When Ba2AgGaS4 (P21/c) is calculated with r2SCAN+rVV10, the density-of-states mass of conduction electrons is 0.58 m₀, the effective density of states in the conduction band at room temperature is 1.1e+19 cm⁻³, the energy separation to the next conduction band is 0.05 eV, the effective mass (holes) is 1.1 m₀, the hole density-of-states effective mass is 1.9 m₀ and the 300 K effective density of valence-band states NV is 6.8e+19 cm⁻³. When C6H8CaN2O8S2 (P-1) is calculated with r2SCAN+rVV10, the density-of-states mass of conduction electrons is 4.3 m₀, the effective density of states in the conduction band at room temperature is 2.3e+20 cm⁻³, the energy separation to the next conduction band is 0.16 eV, the effective mass (holes) is 20 m₀, the hole density-of-states effective mass is 16 m₀ and the 300 K effective density of valence-band states NV is 1.6e+21 cm⁻³. We ran r2SCAN+rVV10 on BaZrSeS2 (#123) and found that its density-of-states mass of conduction electrons is 0.79 m₀, its effective density of states in the conduction band at room temperature is 1.8e+19 cm⁻³, its energy separation to the next conduction band is 0.00 eV, its effective mass (holes) is 0.83 m₀, its hole density-of-states effective mass is 1.6 m₀ and its 300 K effective density of valence-band states NV is 5.3e+19 cm⁻³. We ran r2SCAN+rVV10 on ordered Cs1.5Li0.5CeSe3 (#12) and found that its density-of-states mass of conduction electrons is 27 m₀, its effective density of states in the conduction band at room temperature is 3.4e+21 cm⁻³, its energy separation to the next conduction band is 0.00 eV, its effective mass (holes) is 2.6 m₀, its hole density-of-states effective mass is 7.6 m₀ and its 300 K effective density of valence-band states NV is 5.3e+20 cm⁻³.